DFT results

C4H2BrIN2 [Pnma] by r2SCAN+rVV10 -> mean Bader charge (C) 0.54 e, mean Bader charge (H) 0.13 e, mean Bader charge (N) -1.26 e, mean Bader charge (I) 0.17 e, mean Bader charge (Br) -0.04 e
Hf4CuGe [I422] by r2SCAN -> mean Bader charge (Hf) 0.77 e, mean Bader charge (Cu) -1.33 e, mean Bader charge (Ge) -1.74 e
rubidium strontium uranium selenide (Rb3Sr2USe6) [C2/m] by r2SCAN+rVV10 -> mean Bader charge (Rb) 0.79 e, mean Bader charge (Sr) 1.50 e, mean Bader charge (U) 2.05 e, mean Bader charge (Se) -1.24 e
Ca2Ir3AlSi4 [P-4m2] by r2SCAN -> mean Bader charge (Ca) 1.40 e, mean Bader charge (Ir) -2.16 e, mean Bader charge (Al) 1.93 e, mean Bader charge (Si) 0.44 e